Simulation summary

| Compound | Symmetry | System | Theory | Remark | Result |
|---|---|---|---|---|---|
| HfNbTi2O8 | P-4m2 | - | SevenNet-l3i5 (machine-learned potential) | - | formation energy from the elements -2.88 eV per atom |
| Ge3Si3N8 | R3 | - | PET-OMAD-S (machine-learned potential) | - | elastic stiffness constant C44 101.2 GPa; Hill-averaged Poisson ratio 0.279; hardness (Vickers, empirical estimate) 17.52 GPa; longitudinal wave velocity of the polycrystalline aggregate 8.960 km s⁻¹; polycrystalline shear wave velocity 4.964 km s⁻¹; Debye temperature from elastic wave velocities 753.5 K |
| SnSi2Ge3 | Imm2 | +1% uniaxial strain along [001] | SevenNet-0 (machine-learned potential) | without LO-TO splitting | highest optical phonon frequency at Γ 335 cm^-1 |
| TaSiC2 | P3m1 | - | PBE | doubtful | density of states within about 0.4 eV of the Fermi energy 0.190 states/eV per atom |
| NiSiN2 | P3m1 | +4.5% shear strain between [11-20] and [0001] | r2SCAN | doubtful: it includes the strain energy of another functional's geometry | E_strain 3.957 meV/atom |
| Sc2TaNbN4 | P3m1 | under an applied pressure of 10 GPa | PBE | - | a 3.051 Å; c lattice constant 21.00 Å; volumetric mass density 8.236 g/cm³; average nearest-neighbor distance 2.182 Å; minimum first-shell distance around Nb 2.126 Å; longest Nb–neighbour distance in the first coordination sphere 2.247 Å |
| AgInCl4 | C2/m | under biaxial strain of +0.75% in the (100) plane | PBE+D3(BJ) | - | softest optical mode frequency at q = 0 (negative if unstable) 32.41 cm^-1; average electronic part of the relative permittivity 3.594; n_avg (long-wavelength limit, mean over directions) 1.896 |
| PdMoS4 | Imma | - | PET-MAD-S 1.6 (machine-learned potential) | - | softest optical mode frequency at q = 0 (negative if unstable) -200.4 cm^-1 |